Simulation summary

Within HSE06-D3(BJ)//r2SCAN+rVV10, the etch step H(g) → H (on the site's own Si), with the surface's Si-Si (the named bond) parted (the first reaction of H• near the Si-Si back bond of (*Si)(*SiH)SiH2; once the site has reacted with 1 H2) on Si(110) with a single hydrogen atom chemisorbed on each first-layer silicon atom (lateral cell size: 1.25 nm²) (remark: its k-points omit Γ, so the gap may be too wide) is found to have a calculated thin-slab energy gap before the reaction step, taking surface states into account of 2.51 eV, an E_HOMO (slab, before reaction, vs. vacuum) of -5.56 eV, an E_LUMO (slab, before reaction, vs. vacuum) of -3.05 eV and a calculated E_g of the thin slab with adsorbed products, surface states included of 1.51 eV.